Mo(acac)2* + O* → Mo(acac)* + CH3C(O)2CHC(CH3)O* step on molybdenum (111), acac: acetylacetonate
functional: rev-vdW-DF2
Mo-C bond length in the transition state (breaking bond): 3.27 Å
dTS(C-O), forming bond: 1.98 Å
imaginary frequency of the transition state (magnitude, rigid slab): 145 cm^-1
net Bader charge of the adsorbate at the transition state: -3.03 e
E_ZPE(TS) − E_ZPE(IS): 0.02 eV

reaction MoH2(cyclo[CCHCHCHCH])(Cp)* → MoH2(Cp)* + cyclo[CCHCHCHCH]* on Si-terminated Mo5Si3(110)
functional: rev-vdW-DF2
Mo-C bond length in the transition state (breaking bond): 2.99 Å
imaginary frequency of the transition state (magnitude, rigid slab): 110 cm^-1
net Bader charge of the adsorbate at the transition state: -1.38 e
E_ZPE(TS) − E_ZPE(IS): -0.02 eV